Calculated properties

Calculations on Hg2SSe (space group Amm2) (on the lattice of Pb2SSe) with rVV10 (remark: doubtful) yield an electronic density of states near the Fermi level (within about 0.2 eV) of 0.294 states/eV per atom. With DFT (PBE), we obtain for Si4GeSn3 (space group Cm) (-1.2% biaxial strain in the (001) plane) an electronic density of states near the Fermi level (within about 0.2 eV) of 0.034 states/eV per atom, a strain energy of 2.570 meV atom⁻¹ and a mean in-plane stress σ$_{∥}$ (positive = tensile) of -1.283 GPa.